First-principles data

DD-PBE0 on HSE06 geometries run on alpha-quartz SiO2, Ir in an interstitial position, charge state 0, total spin 1/2, approximate point group C1 finished: total spin-up minus spin-down population of the Ir atoms = 0.91 electrons, total spin-up minus spin-down population of the O atoms = 0.11 electrons, total spin-up minus spin-down population of the Si atoms = -0.02 electrons
rev-vdW-DF2 run on adsorbed Rh(CH2CHCH2)3 on Rh(111) with preadsorbed N at 3.8 atoms/nm², supercell area of 1.57 nm² (remark: this method missed its lab check on clean surfaces) finished: ΔE_ads (negative for stable adsorption) = -1.46 eV
LC-ωPBE-D3(BJ)/SMD//B3LYP-D4 run on attack of aqueous HF2⁻ that breaks the Si–Si bond of the Si cluster model SiH3-SiH3, no extra explicit waters, [etchant] = 1 mol/L, by an associative mechanism (remark: this method missed its lab check; the change with temperature is unreliable; B3LYP-D4 and ωB97M-V disagree, so the saddle may be misplaced; with so few waters the barrier may be far off) finished: base-10 logarithm of the per-bond Eyring rate in s⁻¹ at 80 °C and an etchant concentration of 1 mol L⁻¹ = -1.0
rev-vdW-DF2 run on the reaction CH3OH* → CH3* + OH* on Ru(0001) precovered with 1.9 (Cp) per nm², 1.59 nm² cell (remark: this method missed its lab check on clean surfaces' barriers; the clean surface's cell may differ in width) finished: transition-state energy relative to that on the clean surface, both referenced to the gas phase = 0.10 eV
RPBE//rev-vdW-DF2 run on AlH3I adsorbed on Al/Cu-terminated η2-CuAl(001) (axes b < c < a) (remark: the same calculation in rev-vdW-DF2 missed its lab check) finished: reaction energy of formation from solid aluminum, gaseous HI and gaseous H2 = -2.13 eV
LAK on r²SCAN geometries run on amorphous In-Zn oxide (In:Zn = 1:2), In atom (bonded to 5 O at 2.06 to 2.31 Å), defect-free, quenched sample 5 (remark: such values missed their lab check, which had only other elements; a learned potential made the glass; the sign means little, as η is near 1) finished: ¹¹⁵In quadrupolar coupling constant C_Q = 228 MHz
PBEsol on r²SCAN geometries run on bare Si(111), with adatoms and rest atoms (2×2), one impact of a neutral 25 eV Ar atom, normal-incidence trajectory, lateral offset 1.28 Å from Si (1.3 Å below top) and 1.35 Å from Si (1.8 Å below top), T = 0 K, evaluated when the force on the projectile is greatest (remark: not checked against measurements; one trajectory, not a mean) finished: E_pot − E_pot(slab at rest, projectile at ∞) = 9.13 eV
HSE06 ΔSCF on r²SCAN+rVV10 geometries run on fluorinated (-111) facet of m-HfO2 (θ_F = 18.3 nm⁻²), C atom (bonded to 3 H, and to Hf of the surface) of intact adsorbed AlMe3, adsorption density 0.76 nm⁻² (remark: its lab check passed, but had no case like this; the surface is metastable, as it has a lower form; partly dissociated, with a bond stretched by over 18%; at best metastable, as a reacted form is lower; a bond of the surface opens) finished: C 1s core-level binding energy (CLBE, from the surface's pre-adsorption vacuum level, aligned to one measured peak) = 290.25 eV